TiGeNOF9 in P213, No. 198, start: r²SCAN
functional: derived from DFT (r2SCAN)
band gap of the r2SCAN starting point for G0W0: 3.36 eV

SnMo2Se5 in P1
functional: r2SCAN+rVV10
calculated E_gap: 0.6 eV

GaSn2Sb in P3m1
functional: r2SCAN+rVV10
calculated E_gap: 0.0 eV

(210) triiron aluminide surface in Fm-3m, No. 225
functional: r2SCAN
workfunction: 4.3 eV

(001) AcFeNiGe2 surface in I-4m2, No. 119
functional: r2SCAN
workfunction: 2.3 eV

calcite-type vanadium(III) borate, u: 8.1, double counting: following, bands: pbesol, kelvin: 600
functional: PBEsol+DMFT at 600 K with U = 8.1 eV
spectral weight on magnetic ions normalised to the total at the poorer edge of the DMFT energy gap, assigned 0 if there is no gap or a broad band sets it: 89 %

(10-1) boron trisulfide surface in C2, No. 5
functional: r2SCAN
γ_surf: 0.3 J/m²

TaMoO4 in I41md, (110) surface
functional: r2SCAN
γ_surf: 1.4 J/m²